{"compound": "gas-phase protonolysis TS for PtF6 + N2H4 → Pt(NH2NH)F5 + HF", "system": "along the triplet reaction path", "method": "ωB97X-D3(BJ)", "Pt···F separation in the bond undergoing cleavage [Å]": 2.57, "Mayer bond index of the breaking Pt···F bond": 0.18, "H···N separation in the bond undergoing cleavage [Å]": 1.58, "Mayer bond index of the breaking H···N bond": 0.12, "Pt-N distance (forming bond) [Å]": 2.73, "MBO of the forming Pt–N bond": 0.27}